{"formula": "CdPb3SSe3", "sg": "P1", "case": "neutral hydrogen interstitial, 32-atom cell, μi = μi(pure element)", "xc": "PBEsol", "formation energy E_f [eV]": 1.1}
{"formula": "ordered ScTe0.5Se0.5", "sg": "P6_3/mmc", "case": "sulfur on the tellurium site, 1 of 8 replaced", "xc": "r2SCAN", "substitutional energy [eV]": -1.0}